According to r²SCAN with hybrid band edges, amorphous HfZnO3 on GaN (remark: a learned potential made the glass; this method failed a lab check: barrier for electrons) has an electron barrier of 1.017 eV.
At the r²SCAN+rVV10 with HSE06 band edges level, Cu(001) on ZrO2(101) (tetragonal zirconia structure) shows an electron barrier of 1.61 eV. In the lab, Cu on ZrO2 shows a Schottky barrier for electrons of 3.25 eV (ALD film on (100) Si, internal photoemission).
According to r²SCAN+rVV10 with HSE06 band edges, SrCuAs(10$\bar{1}$0) covered by Au(110) (remark: this method failed a lab check: a barrier's change between two metals on one substrate) has an electron barrier of 0.70 eV and a hole barrier of -0.18 eV.
At the r²SCAN with HSE06 band edges level, the interface between Nb and ZnO(000$\bar{1}$) (remark: this method failed its lab check) shows an electron barrier of -0.24 eV and a hole barrier of 2.74 eV.
According to r²SCAN+rVV10 with HSE06 band edges, the Al(001)/ZrO$_{2}$(100) (polar orthorhombic hafnia structure) interface has an electron barrier of 1.03 eV. In experiments on Al on ZrO2, the Schottky barrier for electrons is 1.6 eV (film, internal photoemission).
According to r²SCAN+rVV10 with HSE06 band edges, CuGaO$_{2}$(11$\bar{2}$0) covered by TaO$_{2}$(100) (remark: this method failed a lab check: a barrier's change between two metals on one substrate) has an electron barrier of 0.06 eV and a hole barrier of 2.39 eV.
According to r²SCAN with HSE06 band edges, HfNi2Ga on In2AsP(001) (remark: this method failed its lab check) has an electron barrier of -0.15 eV and a hole barrier of 0.90 eV.
At the r²SCAN+rVV10 with HSE06 band edges level, P63/mmc Hf(0001) on P63mc InN(11-20) (remark: this method failed a lab check: a barrier's change between two metals on one substrate) shows an electron barrier of -0.57 eV and a hole barrier of 1.25 eV.
According to r²SCAN with HSE06 band edges, the interface between Sc$_{5}$Si$_{3}$ and Si(001), with Hf segregation (remark: this method failed its lab check) has an electron barrier of 0.15 eV and a hole barrier of 0.97 eV.
At the r²SCAN+rVV10 with HSE06 band edges level, the Pd(111)/Bi$_{2}$O$_{3}$(010) (bismite type) interface shows an electron barrier of 1.70 eV.
According to r²SCAN+rVV10 with HSE06 band edges, Os(0001) on SiO2(110) (rutile structure) has an electron barrier of 4.00 eV.
At the DFT-HSE06 level, Sb substituting for Ge or Si at the PtSi(110)/Si$_{0.5}$Ge$_{0.5}$(111) interface (1.25·10¹⁴ at./cm²) (remark: the Fermi level reaches a band edge; a lone dopant may differ; an idealized interface; the same calculation in r2SCAN failed its lab check) shows an electron barrier of 0.78 eV and a hole barrier of 0.14 eV.
According to r²SCAN+rVV10 with HSE06 band edges, the RuAl(110)/HfO$_{2}$(110) (polar orthorhombic hafnia structure) interface has an electron barrier of 2.92 eV.
According to r²SCAN with HSE06 band edges, Rh2Si on BeTe(001) (remark: this method failed a lab check: a barrier's change between two contacts on one III–V crystal; this method failed a lab check: a barrier's change between two nitrides or other such compounds on Si or Ge) has an electron barrier of 2.14 eV and a hole barrier of 0.27 eV.
According to r²SCAN+rVV10 with HSE06 band edges, the CuPd(110)/LaAlO$_{3}$(10$\bar{1}$4) (rhombohedral perovskite type) interface has an electron barrier of 1.91 eV.
At the r²SCAN+rVV10 with HSE06 band edges level, R-3m As(0001) on Pm-3m Ca3SnO(110) (remark: this method failed a lab check: a barrier's change between two metals on one substrate) shows an electron barrier of 0.65 eV and a hole barrier of -0.41 eV.
At the r²SCAN+rVV10 with HSE06 band edges level, LaVO$_{4}$(001) covered by tetragonal MoO$_{2}$(001) (remark: this method failed a lab check: a barrier's change between two metals on one substrate) shows an electron barrier of 1.43 eV and a hole barrier of 3.68 eV.
According to r²SCAN with HSE06 band edges, the interface between AuAl$_{2}$ and Ge(001) (remark: this method failed its lab check) has an electron barrier of 0.69 eV and a hole barrier of -0.04 eV.
At the r²SCAN+rVV10 with HSE06 band edges level, the Ir(111)/PbWO$_{4}$(101) (scheelite type) interface shows an electron barrier of 2.29 eV.
According to r²SCAN with HSE06 band edges, CaAl2 on Si(110) (remark: this method failed its lab check) has an electron barrier of 0.42 eV and a hole barrier of 0.70 eV.
At the r²SCAN+rVV10 with HSE06 band edges level, P-3m1 PtSe2(0001) on P-4m2 InGaSb2(100) [zincblende (110)] (remark: this method failed a lab check: a barrier's change between two metals on one substrate) shows an electron barrier of 0.22 eV and a hole barrier of -0.11 eV.
According to r²SCAN+rVV10 with HSE06 band edges, Pm-3m ThRh3(100) on C2/m As2Te3(100) (remark: this method failed a lab check: a barrier's change between two metals on one substrate) has an electron barrier of 0.25 eV and a hole barrier of 0.42 eV.
According to r²SCAN with HSE06 band edges, the interface between TiCu$_{2}$Al and AlN(000$\bar{1}$) (remark: this method failed its lab check) has an electron barrier of 3.03 eV and a hole barrier of 2.57 eV.
At the r²SCAN with HSE06 band edges level, the interface between Gd and GaN(000$\bar{1}$) (remark: this method failed its lab check; 4f levels left out) shows an electron barrier of 0.75 eV and a hole barrier of 2.40 eV.
According to r²SCAN+rVV10 with HSE06 band edges, Pm-3m VIr3(111) on R-3c Al2O3(01-12) (remark: this method failed a lab check: a barrier's change between two metals on one substrate) has an electron barrier of 4.22 eV and a hole barrier of 3.98 eV.
According to r²SCAN with HSE06 band edges, the interface between ReB$_{2}$ and InAlAs$_{2}$(110) (remark: this method failed its lab check) has an electron barrier of 0.18 eV and a hole barrier of 1.18 eV.
According to r²SCAN+rVV10 with HSE06 band edges, Fddd TiGe2(010) on Cmce Ba5Sb4(201) (remark: this method failed a lab check: a barrier's change between two metals on one substrate) has an electron barrier of 0.21 eV and a hole barrier of 0.50 eV.
According to r²SCAN with HSE06 band edges, Sc5Si3 on Si(111), with segregated Se (remark: this method failed its lab check) has an electron barrier of 0.19 eV and a hole barrier of 0.93 eV.
At the r²SCAN+rVV10 with HSE06 band edges level, the Co(0001)/BN(0001) (layered boron nitride structure) interface shows an electron barrier of 3.15 eV.
According to r²SCAN+rVV10 with HSE06 band edges, P63/mmc PtSb(10-10) on P63/mmc WS2(0001) (remark: this method failed a lab check: a barrier's change between two metals on one substrate) has an electron barrier of 0.73 eV and a hole barrier of 0.77 eV.
According to r²SCAN with HSE06 band edges, the interface between BaGe and 4H-SiC(0001) (remark: this method failed its lab check) has an electron barrier of 0.87 eV and a hole barrier of 2.26 eV.
At the r²SCAN+rVV10 with HSE06 band edges level, the Mo(110)/CdF$_{2}$(111) (fluorite type) interface shows an electron barrier of 0.17 eV.